Task: estimate the PBEsol result for a random distribution of Ni on the Ti sublattice of titanium disilicide (#70) (c = 11.9/100 per lattice site, or 36% relative to Ti sites only).
Answer: typical nearest-neighbour Ni–Ni separation 3.44 Å, typical shortest Ni–Ti distance for each Ni atom 3.00 Å, typical shortest Ni–Si distance for each Ni atom 2.36 Å, typical nearest-neighbour Ti–Ti separation 3.12 Å, typical shortest Ti–Si distance for each Ti atom 2.51 Å and typical nearest-neighbour Si–Si separation 2.48 Å

Q: What does PBEsol give for a random distribution of Ni on the Co sublattice of cobalt disilicide (#225) (c = 5.8/100 per lattice site, or 17% relative to Co sites only)?
A: The typical nearest-neighbour Ni–Ni separation is 3.75 Å, the typical shortest Ni–Co distance for each Ni atom is 3.74 Å, the typical shortest Ni–Si distance for each Ni atom is 2.31 Å, the typical nearest-neighbour Co–Co separation is 3.75 Å, the typical shortest Co–Si distance for each Co atom is 2.28 Å and the typical nearest-neighbour Si–Si separation is 2.64 Å.